O vacancy near the interface of SiO$_{2}$ on the (0001) and (000-1) faces of 4H-SiC, 1.2 Å into the amorphous SiO2 from interface 2, the C face, (000-1), of 4H-SiC against SiO2, total charge 0, reaction: among the atoms of Si-Si + H2, a step that breaks H-H and forms Si-H and Si-H / RPBE (remark: one path at one site in one model; a more direct path may be much lower; not checked against measurements) / transition-state energy, E$_{TS}$, with the bare neutral site and H$_{2}$ in the gas phase as the energy zero: 1.22 eV
a regular Si-N bond near the interface of Si3N4 on Si(001), 1.7 Å into the amorphous Si3N4 from interface 2, total charge 0, reaction: among the atoms of Si-N + H2, a step that breaks H-H and forms Si-H and N-H / HISS (remark: one path at one site in one model; a more direct path may be much lower; not checked against measurements) / transition-state energy, E$_{TS}$, with the bare neutral site and H$_{2}$ in the gas phase as the energy zero: 3.39 eV